Calculated properties

## pristine W(110), surface W atom (bonded to H and 10 W, and to C of the adsorbate; level with the adsorbate-free surface's top heavy atom) beside the adsorbed product of the step Me* → CH2* + H* (earlier: Me is adsorbed alone), coverage 0.88 per nm²
RPBE ΔSCF on r2SCAN+rVV10 geometries results
remark: its lab check passed, but had no case like this; the product may have lower forms
binding energy of the W 4f7/2 photoemission line (zero at the Fermi level, calibrated using one measured line): 31.35 eV
W 4f7/2 chemical shift referenced to the substrate's own W 4f7/2 line: -0.04 eV